DFT results

[r2SCAN+D3(BJ)] TaSnSe4 (P2/m): formation energy from the elements = -0.64 eV/atom
[DFT-PBE] Ba4CdO5 (I4/mmm): formation energy from the elements = -2.14 eV/atom
[rSCAN] Cs4HfPbCl12 (R-3m) (remark: doubtful: it includes the strain energy of another functional's geometry): formation energy from the elements = -1.96 eV/atom
[DFT-PBE] Pd3Sn (Pmmn): formation energy from the elements = -0.41 eV/atom
[DFT-PBEsol] Cd3P2 (Pn-3m): formation energy from the elements = 0.15 eV/atom; vs experimental value: Cd3P2 (P42/nmc): formation enthalpy -27.4 kcal/mol (298 K)
[PET-OMat-S (machine-learned potential)] NbRu2Mo (P4mm): formation energy from the elements = 0.05 eV/atom
[DFT (LDA)] BiNbTe5 (Pm) (remark: doubtful: it includes the strain energy of another functional's geometry): formation energy from the elements = 0.23 eV/atom
[PET-OMat-S (machine-learned potential)] MoNiSi2 (Pmn2_1): formation energy from the elements = -0.30 eV/atom
[r2SCAN+D3(BJ)] AlB5N4P2 (Amm2) (remark: doubtful): formation energy from the elements = -0.19 eV/atom
[PBE+U] Gd3Al5SnO14 (P321): formation energy from the elements = -3.41 eV/atom
[DFT-PBE] TaW3O8 (Cmmm): formation energy from the elements = -2.03 eV/atom
[SevenNet-l3i5 (machine-learned potential)] Sr2HfRuO6 (I4/m): formation energy from the elements = -2.58 eV/atom
[DFT-r2SCAN] ordered Mg0.5Zn0.5TiO3 (Cm) (remark: doubtful: it includes the strain energy of another functional's geometry): formation energy from the elements = -2.88 eV/atom
[DFT-PBEsol] MnZnSSe (Cm) (remark: doubtful: it includes the strain energy of another functional's geometry): formation energy from the elements = -0.56 eV/atom
[DFT-PBEsol] TaSi5C3Ge3 (P3m1) (remark: doubtful: it includes the strain energy of another functional's geometry): formation energy from the elements = 0.16 eV/atom
[SevenNet-0+D3(BJ) (machine-learned potential)] BiAlO3 (R-3) (remark: doubtful: it relaxed to a cell whose proportions differ from the given one's by over 8%): formation energy from the elements = -2.15 eV/atom